DFT results

We ran r2SCAN on tetragonal Nb3Fe (No. 123) (remark: doubtful) and found that its largest local magnetic moment (spin contribution) is 2.516 μ_B. We ran rVV10 on the Bi_Se^× defect (next to 6 Ba) in trigonal Ba2Bi2Se5 (No. 164) (supercell of 36 atoms) (remark: doubtful: differences from other cells or methods may come from unequal k-meshes, smearings or other settings) and found that its largest local magnetic moment (spin contribution) is 0.436 μ_B. We ran HSE06 on a slab model of the (10-10) surface of Ba2TiMnSe6 (around 12 angstroms thick, outermost selenium swapped out for tellurium) and found that its largest local magnetic moment (spin contribution) is 3.626 μ_B. When the (111) surface of Rb2MnI6 (Fm-3m) (19.2 Å film) is calculated with PBEsol, the largest local magnetic moment (spin contribution) is 3.187 μ_B. When the (11-20) surface of LaNiO6I (P312) (7.8 Å film) is calculated with HSE12s, the largest local magnetic moment (spin contribution) is 1.107 μ_B. When a dittmarite-type KH2MnPO5(100) slab (t_film = 11.3 Å) is calculated with r2SCAN (remark: not the ground state), the largest local magnetic moment (spin contribution) is 4.562 μ_B. We ran r2SCAN on a tetragonal Mn3Ni(100) slab (No. 139) (t_film = 3.5 Å) and found that its largest local magnetic moment (spin contribution) is 4.042 μ_B. When the (001) surface of InCrO3 (Pnma) (5.2 Å film) is calculated with r2SCAN (remark: not the ground state), the largest local magnetic moment (spin contribution) is 2.491 μ_B. We ran vdW-DF-cx on the Bi_S defect (site 3 of 3) in orthorhombic AgCd2GaS4 (No. 31) (1/16 substitution) (remark: doubtful: differences from other cells or methods may come from unequal k-meshes, smearings or other settings) and found that its largest local magnetic moment (spin contribution) is 0.480 μ_B. We ran PBEsol+SOC on a D03 Mg3Tb(110) slab (t_film = 5.1 Å) and found that its largest local magnetic moment (spin contribution) is 5.597 μ_B and its largest orbital moment magnitude on any atom is 2.090 μ_B. When a triclinic Li2TlMnBr6(100) slab (No. 2) (t_film = 15.6 Å) is calculated with HSE06, the largest local magnetic moment (spin contribution) is 4.065 μ_B. We ran r2SCAN on MnGa3 (P42/mnm) and found that its largest local magnetic moment (spin contribution) is 1.151 μ_B. When a cubic MnTiF6(001) slab (No. 225) (t_film = 7.9 Å) is calculated with HISS, the largest local magnetic moment (spin contribution) is 4.403 μ_B. We ran rVV10 on a 2D sheet of trigonal Mn2GeI6 (No. 162) (1L) (remark: not the ground state) and found that its largest local magnetic moment (spin contribution) is 4.520 μ_B. We ran LDA+U on rhombohedral VMoF6 (No. 148) and found that its largest local magnetic moment (spin contribution) is 2.255 μ_B. We ran HSE12s on a trigonal MnSb2O6(11-20) slab (No. 162) (t_film = 5.2 Å) (remark: doubtful: the cell's symmetry or starting geometry may have kept it from a lower structure) and found that its largest local magnetic moment (spin contribution) is 2.971 μ_B. We ran TASK on a monoclinic CrTi2Te4(110) slab (No. 12) (t_film = 3.6 Å) and found that its largest local magnetic moment (spin contribution) is 4.074 μ_B. When rhombohedral TiGa13Al2As16 (No. 146) is calculated with LDA, the largest local magnetic moment (spin contribution) is 0.567 μ_B. We ran HSE06 on a CsCl-type UAs(110) slab (t_film = 9.8 Å) (remark: doubtful: the result may have an error that comes from the set-up or the analysis) and found that its largest local magnetic moment (spin contribution) is 2.494 μ_B. We ran r²SCAN+D3(BJ)-ATM on the (001) surface of VOF (P41212) (9.1 Å film) and found that its largest local magnetic moment (spin contribution) is 1.746 μ_B. We ran PBEsol on trigonal ZrVAt6 (No. 162) and found that its largest local magnetic moment (spin contribution) is 2.341 μ_B. We ran DD-PBE0 on Ge substituting for O (2-fold site) in ZnMoO4 (P2/c) (6.25% Ge) (remark: doubtful: differences from other cells or methods may come from unequal k-meshes, smearings or other settings) and found that its largest local magnetic moment (spin contribution) is 1.148 μ_B. We ran LDA+U on the (100) surface of In2MnTeO8 (Cmmm) (9.9 Å film) and found that its largest local magnetic moment (spin contribution) is 3.146 μ_B. We ran HSE06 on a monoclinic CuGeO3(010) slab (No. 14) (t_film = 6.8 Å) and found that its largest local magnetic moment (spin contribution) is 0.733 μ_B. When a tetragonal CaCo4As2(001) slab (No. 136) (t_film = 9.0 Å) is calculated with HSE06 (remark: doubtful: the cells may be in different spin or electronic states, so their differences needn't come from the stated change), the largest local magnetic moment (spin contribution) is 2.071 μ_B. When a rhombohedral KTbS2(11-20) slab (No. 166) (t_film = 4.0 Å) is calculated with PBEsol, the largest local magnetic moment (spin contribution) is 5.858 μ_B. When a monoclinic La2CoPtO6(010) slab (No. 14) (t_film = 11.6 Å) is calculated with HISS, the largest local magnetic moment (spin contribution) is 3.036 μ_B. When cubic CeNiBi (No. 216) is calculated with r2SCAN, the largest local magnetic moment (spin contribution) is 0.697 μ_B. When a slab model of the (001) surface of FeCoNi (film thickness ~11 Å, plane indexed on the ordered lattice, Al replacing the outermost Fe atoms) is calculated with HISS, the largest local magnetic moment (spin contribution) is 3.253 μ_B. We ran PBEsol on an orthorhombic NiV2O6(010) slab (No. 38) (t_film = 8.0 Å) and found that its largest local magnetic moment (spin contribution) is 1.265 μ_B. When monoclinic MgSnFeF6 (No. 5) is calculated with PBEsol, the largest local magnetic moment (spin contribution) is 3.438 μ_B. We ran rev-vdW-DF2 on a 2D sheet of CdCl2-type CoCl2 (2-layer) and found that its largest local magnetic moment (spin contribution) is 2.482 μ_B.